| Formula | Space group | Case | Functional | Result |
|---|---|---|---|---|
| SrAu5Zn | - | (100) film, about 11 Å thick | MS-B86bl | work function 4.39 eV |
| rhombohedral Al3GaPSb3(11-20) | R3m | 10.6 Å thick film | DFT (PBEsol) | ionization potential 4.92 eV |
| tantalum molybdenum carbide TaMo2C | - | (11-20)-cut slab, thickness t ≈ 8 Å (ordered-cell indices) | DFT (PBEsol) | density of states within about 0.2 eV of the Fermi level 0.855 states/eV per atom |
| orthorhombic Pb4Se3Te | Fmmm | - | PET-OMat-S (machine-learned potential) | formation energy -0.52 eV/atom |